RPBE at r2SCAN's lattice run on 4H-carborundum (space group P6₃mc), aluminum substitutional on silicon neighboring a carbon self-interstitial, 4H polytype, charge state +1, point group Cs finished: C–C bond length at the defect = 1.265 Å